When an O atom (bonded to 1 In and 2 Ga at 1.85 to 2.26 Å) in InGaZnO4 (amorphous, low density, 5.53 g/cm³) (non-defective cell, melt-quench realization 6) is calculated with HSE06 on r2SCAN geometries (remark: such values missed their lab check; a learned potential made the glass), the quadrupole coupling C_Q of ¹⁷O is 5.89 MHz.